Task: estimate the derived from HSE06, and from the study of self-trapping (r2SCAN, with the carrier's self-interaction removed), with any spin-orbit correction result for Na<sub>2</sub>SiO<sub>3</sub> (space group Cmc2<sub>1</sub>, orthorhombic).
Answer: theoretical band gap, with any spin-orbit shift, less the depth of the self-trapped hole's level 3.56 eV

Task: estimate the HSEsol result for BeAl2C2 (space group Ibca).
Answer: theoretical band gap 1.2 eV

Task: estimate the DFT (r2SCAN) result for TaMo2Sn (space group P4/nmm) (no spin).
Answer: formation energy 0.1 eV/atom

Q: What does DFT (r2SCAN) give for Cu<sub>2</sub>AlO<sub>4</sub> (space group Fd-3m, cubic)?
A: The density is 5.35 g/cm³, the energy above competing phases is 110 meV/atom, the cohesive energy is 4.77 eV/atom and the states at Fermi level is 0.54 per eV per atom.

Task: estimate the DFT (r2SCAN) result for Sc<sub>2</sub>Rh<sub>3</sub>Ga<sub>9</sub> (100) (space group C2/c, monoclinic).
Answer: surface energy 1.5 J/m2

Q: What does the study of adsorption in the RPA (on RPBE's orbitals and structures) give for Ti<sub>2</sub>Pd<sub>9</sub>Sb (001) (space group P4/mmm, tetragonal)?
A: The energy of CO on one atom less that at its best other site, in the RPA is 0.08 eV.

Q: What does DFT (r2SCAN) give for Sc2Hf3 (space group Cmcm)?
A: The formation energy is 0.0 eV/atom.

Q: What does DFT (r2SCAN) give for the (100) orthorhombic Al1 Ba2 S2 Sb1 surface (space group Pnma)?
A: The surface energy is 0.5 J/m2.

Task: estimate the DFT (r2SCAN) result for Fe<sub>4</sub>Pd<sub>5</sub>B (space group Cm, monoclinic).
Answer: volume 13 Å³/atom

Task: estimate the r2SCAN+rVV10 result for Zr<sub>2</sub>B<sub>3</sub>Bi (space group P-3m1, trigonal).
Answer: density 8.03 g/cm³, energy above competing phases 55 meV/atom, cohesive energy 6.42 eV/atom and states at Fermi level 0.22 per eV per atom

Task: estimate the a calculation of the electrons' pair interaction (RPA screening on LDA's bands) result for Ni<sub>12</sub>Zn<sub>3</sub>GaN<sub>3</sub> (space group R-3m, rhombohedral).
Answer: screened Coulomb repulsion μ 0.50

Q: What does G0W0@r2SCAN (with r2SCAN's spin-orbit coupling added) give for ScGa3O6 (space group Pna21)?
A: The theoretical least direct gap by G0W0 with spin-orbit coupling is 5.65 eV and the theoretical excess of the least direct gap over the band gap by G0W0 with spin-orbit coupling is 0.04 eV.